Simulation summary

Formula, Space group, System, Method, Remark, Surface energy [J/m2]
L10 FeNi(110) surface, P4/mmm, d_slab = 8.7 Å, r²SCAN, doubtful: it includes the strain energy of another functional's geometry, 2.53
Hf2ZrCN2(100) surface, Immm, d_slab = 9.7 Å, HSE, doubtful: it includes the strain energy of another functional's geometry, 3.26